MnCa$_{2}$I$_{6}$, $\mathrm{V_{I}}^{0}$ center in a sheet, 36 atoms/cell by HISS → computed largest E$_{g}$ near the Fermi energy 2.432 eV, net spin magnetic moment per cell 19 Bohr magnetons, largest local spin magnetic moment μ$_{spin}$ 4.762 Bohr magnetons
tetragonal RuVNb$_{4}$ (P4/mmm, #123), $\mathrm{Cu_{Ru}}$ center, 1 out of 4 by SOGGA → energy of substitution 1.61 eV
Ba2Sr3Pd (Immm), (100) surface, 6.6 Å film by r²SCAN+SOC (remark: doubtful: it includes the strain energy of another functional's geometry) → surface energy σ 0.47 J/m2
monoclinic Al$_{5}$Rh$_{6}$Hf (C2/m, #12), $\mathrm{Hf_{Al}}^{0}$ center (site 2 of 3), 36 atoms per supercell, pure elements as reference by PBEsol → defect formation enthalpy ΔH$_{f}$ 0.79 eV
Heusler InPd$_{2}$Er, $\mathrm{In_{Pd}}^{0}$ center, 32 atoms per supercell, pure elements as reference by PET-OMat-S (machine-learned potential) → defect formation enthalpy ΔH$_{f}$ 1.52 eV
cubic TiSiO$_{4}$ (F$\bar{4}$3m, #216), $\mathrm{Al_{Si}}$ center, 1 out of 4 by WC (remark: doubtful) → net spin magnetic moment per cell 0.001 Bohr magnetons, largest local spin magnetic moment μ$_{spin}$ 0.000 Bohr magnetons
tetragonal Nb$_{4}$Ta$_{5}$Zr (P4/mmm, #123) by PBEsol → bulk modulus B 180 GPa
orthorhombic VLiRb$_{2}$S$_{4}$ (Fddd, #70), (010)-oriented surface, 9.8 Å thick film by LDA → computed band gap 0.74 eV